First-principles data

the electron-impact fragmentation of SbCl$_2$ gas into the cation SbCl⁺ and the atomic anion Cl⁻ was studied in CCSD(T)//ωB97X-D3(BJ) (remark: not checked against measurements), where its thermodynamic energy threshold E$_{thr}$ at 0 K equals 8.00 eV.

the (11-26) twin in WC-type MoP was studied in PBEsol (remark: not checked against measurements), where its interfacial energy of the grain boundary equals 1.993 J m⁻².

RuCl(CO)* on RuAl(100) (Al-terminated) with 5.6 I per nm² pre-adsorbed (1.07 nm² cell) was studied in rev-vdW-DF2, where its Bader charge on the adsorbate (net) equals -1.32 e, its work function change upon adsorption, ΔΦ equals 0.12 eV and its highest unscaled harmonic adsorbate frequency ω$_{max}$ equals 1680 1/cm.

gaseous Zr(NMe2)2(OH) (name: bis(dimethylamido)(hydroxo)zirconium) was studied in binary-encounter-Bethe (BEB) theory on Hartree-Fock orbitals with an ωB97M-V threshold (remark: not checked against measurements; Hartree-Fock's electronic state may differ from DFT's), where its ⟨σ$_{ion}$ v⟩ for Maxwellian electrons at kT_e = 2 eV equals 1.9e-15 m³/s, its ⟨σ$_{ion}$ v⟩ for Maxwellian electrons at kT_e = 3 eV equals 8.5e-15 m³/s, its ⟨σ$_{ion}$ v⟩ for Maxwellian electrons at kT_e = 5 eV equals 3.8e-14 m³/s and its ⟨σ$_{ion}$ v⟩ for Maxwellian electrons at kT_e = 10 eV equals 1.6e-13 m³/s.